When WCo2Si3 in #115 is calculated with r2SCAN meta-GGA (remark: doubtful: the gap is so narrow that the bands may be inverted), the m_h* (harmonic average over directions) is 0.404 m₀.